1. Co2Mn3F10 [C2/m, no. 12]: r²SCAN+U mass density 4.21 g cm⁻³, formation energy ΔEcp relative to the most competing phases 11 meV/atom
2. NiAuF6 [R-3, no. 148]: r²SCAN+U mass density 6.12 g cm⁻³, formation energy ΔEcp relative to the most competing phases 2 meV/atom
3. hafnium trisulphide [P21/m, no. 11]: r2SCAN mass density 5.38 g cm⁻³, formation energy ΔEcp relative to the most competing phases -18 meV/atom, cohesive energy 5.18 eV atom⁻¹ [experiment: density 5.7 g/cm³]
4. NaLiNi2F6 [Pc]: r2SCAN mass density 4.00 g cm⁻³, formation energy ΔEcp relative to the most competing phases 27 meV/atom, cohesive energy 4.30 eV atom⁻¹
5. rubidium manganese tribromide [Pm-3m, no. 221]: r²SCAN+U+rVV10 mass density 4.16 g cm⁻³, formation energy ΔEcp relative to the most competing phases 22 meV/atom [experiment: RbMnBr3 (CsNiCl3 type, P63/mmc): density 3.98 g/cm³ (298 K, pycnometry)]
6. Ba3Co3O8 [Amm2, no. 38]: r²SCAN+U mass density 5.96 g cm⁻³
7. Cu2MnSiTe4 [I-42m]: r2SCAN mass density 5.49 g cm⁻³, formation energy ΔEcp relative to the most competing phases 14 meV/atom, cohesive energy 3.33 eV atom⁻¹
8. Al2IrO6 [P42/mnm, no. 136]: r2SCAN mass density 6.67 g cm⁻³, cohesive energy 5.62 eV atom⁻¹, total DOS at the Fermi energy 0.126 per eV per atom
9. trisodium orthovanadate [I-42m, no. 121]: r²SCAN+D3 mass density 2.64 g cm⁻³, formation energy ΔEcp relative to the most competing phases 22 meV/atom [experiment: Na3VO4 (cubic): density 2.722 g/cm³]
10. Ba2MnHg2As2O2 [I4/mmm, no. 139]: r2SCAN mass density 8.06 g cm⁻³, cohesive energy 3.54 eV atom⁻¹, total DOS at the Fermi energy 0.054 per eV per atom
11. magnesium silver antimonide [I-4c2, no. 120]: r2SCAN mass density 6.27 g cm⁻³, formation energy ΔEcp relative to the most competing phases 23 meV/atom, cohesive energy 2.64 eV atom⁻¹
12. CaCu3S4 [P-3m1, no. 164]: r2SCAN mass density 3.91 g cm⁻³, formation energy ΔEcp relative to the most competing phases 166 meV/atom, cohesive energy 3.86 eV atom⁻¹, total DOS at the Fermi energy 0.42 per eV per atom
13. LuOs2Si2 [I4/mmm, no. 139]: PBE mass density 12.29 g cm⁻³, formation energy ΔEcp relative to the most competing phases -72 meV/atom, cohesive energy 6.68 eV atom⁻¹, total DOS at the Fermi energy 0.57 per eV per atom
14. GaVO4 [Pnc2], no spin: r2SCAN mass density 5.24 g cm⁻³, cohesive energy 5.43 eV atom⁻¹
15. CsCaCu3F12 [R-3m]: r2SCAN mass density 3.49 g cm⁻³, formation energy ΔEcp relative to the most competing phases 2 meV/atom, cohesive energy 3.78 eV atom⁻¹
16. La6Y3Ni [Cmcm, no. 63]: PBE mass density 5.86 g cm⁻³, formation energy ΔEcp relative to the most competing phases 29 meV/atom, cohesive energy 4.34 eV atom⁻¹, total DOS at the Fermi energy 1.70 per eV per atom